{"formula": "monoclinic AsLi6O8P", "sg": "Pm", "xc": "MACE-MPA-0+D3(BJ) (machine-learned potential)", "shear modulus (Hill average) [GPa]": 41.18, "Young's modulus (Hill average) [GPa]": 104.8, "highest zone-centre vibration of the computed cell [cm⁻¹]": 967.2, "Poisson's ratio (Hill average)": 0.273, "longitudinal speed of sound in a polycrystal [km/s]": 6.842, "transverse speed of sound in a polycrystal [km/s]": 3.823}
{"formula": "Hf2Ge", "sg": "I4/mcm", "xc": "DFT (PBE)", "density of states within about 0.4 eV of the Fermi level [states/eV per atom]": 0.454}